Cd₃Hg₂SeTe₄ (I4̄m2) by DFT (PBE) => wavenumber of the lowest-lying optical phonon at the Brillouin zone centre (negative if imaginary) 19.68 1/cm
SiC (P3m1), N substituting for C (site 4 of 5), 1 in 20 by revTPSS (remark: doubtful: it includes the strain energy of another functional's geometry) => substitutional energy -0.20 eV
ZnTe by GLLB-SC => electron effective mass 0.09 m0; vs experiment: electron mass = 0.124 m_e (conduction band edge)
Li3GaAl2O6 (C2/m), (100) surface, 13.0 Å film by DFT-LDA => CBM depth below vacuum 2.90 eV
In₂AlSb₂As (Imm2), (100) surface plane, 8.8 Å thick by DFT (PBEsol) => surface energy γ 0.48 J/m2
CuAl₆ (C2/m), V_{Al} (q = 0) (next to 11 Al and 1 Cu), 28 atoms/cell by DFT (PBE) => DOS within ~0.4 eV of E_F 0.393 states/eV per atom
GeSi₅ (Imm2) by HSE06@PBE => calculated bandgap 1.13 eV
GeLuScTiO₆ (R3) by DFT-LDA => formation energy per atom -3.27 eV/atom
NiCo2Si6 (Immm), (100) surface, 5.7 Å film by DFT (PBEsol) => DOS within ~0.2 eV of E_F 0.472 states/eV per atom
FeB-type TiSi (Pnma), (001) surface plane, 9.9 Å thick by DFT (PBEsol) => DOS within ~0.2 eV of E_F 0.841 states/eV per atom
Cd₃Be₃S₅Se (P3m1), V_{Cd} (q = 0) (site 2 of 3), 36-atom host supercell, chemical potentials taken from the elemental phases by DFT (r2SCAN) => defect formation enthalpy ΔH_f 3.59 eV
Sc₂InAlN₄ (C2/m), (010) surface plane, 7.9 Å thick by DFT (PBE) => average nearest-neighbor distance 2.056 Å, slab thickness between the outermost nuclei 6.374 Å, shortest interatomic distance d_min 1.899 Å